* amorphous InGaZnO4 of low density (5.53 g/cm³), O atom (bonded to 1 Ga and 3 Zn; to 1 Ga and 2 Zn without the defect; 3.71 Å from the defect) at an O vacancy holding one H (charge -1; as H on metal; the missing O was bonded to 1 Ga and 2 Zn; nearest metals Ga at 1.6 Å, Zn at 2.4 Å, Zn at 2.8 Å, Zn at 3.3 Å and Ga at 3.3 Å): LAK on r2SCAN geometries (remark: such values missed their lab check; a learned potential made the glass; metals trap two of the electrons, and in HSE06 such forms are almost never as stable as charge +1) ¹⁷O QCC (C_Q) 3.53 MHz